Simulation summary

Calculations on the WSi2–F–WSi2 sandwich with C11b-structure (110) leads and 7.1 interlayer atoms per nm² (stacking from bottom to top, close-packed rows parallel) with PBEsol + Landauer transport (remark: the same calculation in r2SCAN missed its lab check on sharp joins of pure metals; an idealized interface; sensitive to the cell, as the crystal has few channels; a lower structure may exist) yield a resistance-area product of 12.3 fΩ m², an average electron reflection coefficient of 62.8 % and a ballistic Landauer conductance per unit area of 0.05112 ×10¹⁵ S/m².
Calculations on the reaction O-H* + Hf(NMe2)4 → O-Hf(NMe2)3* + HNMe2 (Hf(NMe2)4 = tetrakis(dimethylamido)hafnium) at a full inhibitor layer of ethanethiol (bound by EtSH + OH* → C2H5S* + H2O; 3.3 per nm²), less one molecule per cell, on amorphous HfO2 with 6.7 OH/nm² (1.19 nm² surface unit cell) with optB88-vdW//r2SCAN+rVV10 (remark: not checked against measurements; one patch of a glass that a learned potential made; the separated products may be too high) yield an overall reaction energy, separated reactants to separated products of -1.53 eV.
With HSE06, we obtain for interstitial molybdenum within the layer of free-standing single-layer 2H-MoTe2 (remark: such sites, shapes and spins missed their lab check) a total magnetic moment (spin only) in charge state +2 of 0.0 μ_B and a total magnetic moment (spin only) in charge state +1 of 1 μ_B.
Calculations on wurtzite GaN with Zn on 8.33% of the cation sites and Zr on 8.33% of the cation sites ((0001) film at -2% biaxial strain, one quasi-random Ga40Zn4Zr4N48 cell, single domain) with r2SCAN+rVV10 (remark: not checked against measurements) yield an elastic stiffness C11 of 353 GPa, an elastic stiffness C12 of 164 GPa, an elastic stiffness C13 of 118 GPa, an elastic stiffness C33 of 375 GPa and an elastic stiffness C44 of 77 GPa.
With transition-state theory on ωB97M-V//r2SCAN+rVV10, we obtain for tricarbonyl(trimethylenemethane)ruthenium adsorbed on a full inhibitor layer of acetylacetone (enol) (bound by Hacac + NH2* → C5H7O2* + NH3; 3.4 per nm²) on a-Si3N4 with 4.3 NH2/nm² and 4.3 NH/nm² (1.16 nm² surface unit cell) (remark: not checked against measurements; one patch of a glass that a learned potential made; the slab has a lower form; with estimated vibrations) a log10 of the first-order rate constant for molecular desorption in s⁻¹ at 150 °C of 12.6.
With HSE06 (partly with r2SCAN force constants) + T-matrix and Boltzmann transport, we obtain for a vacancy on Mg's site in B1 MgO (defect charge -2, carrier-phonon scattering not included) (remark: the same calculation in r2SCAN missed its lab check on dopants that give free carriers; the defect's scattering is probably a little low; the change in the bonds probably reaches beyond the atoms calculated; a lower structure may have been missed; this charge state may not be the stable one) a defect concentration for a 10% reduction in lattice thermal conductivity at 300 K of 3.5e+19 cm^-3 and a defect concentration for a 50% reduction in lattice thermal conductivity at 300 K of 5.6e+20 cm^-3.
Calculations on an O atom (bonded to 2 In and 1 Ga; 3.16 Å from the defect) at an O vacancy holding one H (charge -1; as H on metal; the missing O was bonded to 1 In and 2 Ga; nearest metals Ga at 2.0 Å, In at 2.1 Å, Ga at 2.2 Å, Ga at 2.6 Å and Ga at 3.4 Å) in a-In–Ga–Zn–O with cation ratio In:Ga:Zn = 2:3:1 with r2SCAN (remark: not checked against measurements; a learned potential made the glass; it may ionize in a larger cell; metals trap two of the electrons, and in HSE06 such forms are almost never as stable as charge +1; without the cell's charged background, about 0.2 eV higher per unit of positive charge; with the core hole its sign may differ) yield an O 1s binding energy shift without final-state effects, relative to the O average in the defect-free film of -0.15 eV and an O 1s binding energy shift without final-state effects, relative to the same atom in the absence of the defect of -0.15 eV.
With a collision-limit estimate on PBE0-D3(BJ), we obtain for the gas-phase reaction [Sc(SiH3)3]2 → 2 Sc(SiH3)3 (remark: not checked against measurements) an upper-bound log10 k(p→∞) at 200 °C, with k in s⁻¹ of -17.2, an upper-bound log10 k(p→∞) at 300 °C, with k in s⁻¹ of -10.2 and an upper-bound log10 k(p→∞) at 400 °C, with k in s⁻¹ of -5.3.
Calculations on gaseous PtCl3 (name: platinum trichloride) with ωB97M-V without VV10//ωB97X-D3(BJ) (remark: not checked against measurements) yield a static electronic polarizability (α_xx + α_yy + α_zz)/3 of 13.5 Å³.
With rev-vdW-DF2, we obtain for the reaction Al(CH3CH(CH2)CH3)2* → Al(CH3CH(CH2)CH3)* + CH3CH(CH2)CH3* on Al-terminated γ-TiAl(110) (remark: this method puts whole depositions too far uphill) a ΔE_r (each adsorbed species calculated separately) of -0.10 eV.
Calculations on one H2O molecule in amorphous SiO2 of ordinary density, built by bond switching (at one cell's bottleneck, in a ring of 7 Si and 7 O atoms, centred 2.33 Å from the nearest atom of the undisturbed glass, closest contact H to O 1.80 Å) with r2SCAN on r2SCAN+rVV10 geometries (remark: not checked against measurements; the glass is a bond-switching model) yield an activation energy of permeability (peak of the lowest-barrier path across the glass, gas-phase reference) of 0.47 eV and a migration barrier from the lowest-energy site to the highest saddle point on the most favorable path through the glass of 0.87 eV.
Calculations on the reaction Si-O + H2O → Si-OH + H-O of one molecule with one Si-O bond in carbon-doped oxide (SiCOH) with one CH3 per Si (amorphous Si22C22O33H66 model) (in the transition state, for a 1.63 Å bond chosen as representative, where the Si under attack is bound to 3 O and 1 C and the departing O to 2 Si at 130° to the bond) with r2SCAN+rVV10 (remark: the glass is a bond-switching model) yield a QTAIM charge of the attacked Si center of 3.17 e, a partial charge (Bader) on the leaving O of -1.56 e, an AIM charge on the oxygen atom from the reactant molecule of -1.42 e and an atoms-in-molecules (AIM) net charge of the transferred hydrogen of 0.66 e.